{"compound": "Gd8RuTa7O32", "space_group": "C2", "method": "DFT-r2SCAN", "remark": "the magnetic order is undecided", "magnetic moment [μB/atom]": 0.06}
{"compound": "PbTi3O7", "space_group": "P2_1/m", "method": "DFT-r2SCAN", "bulk modulus B_0 [GPa]": 151}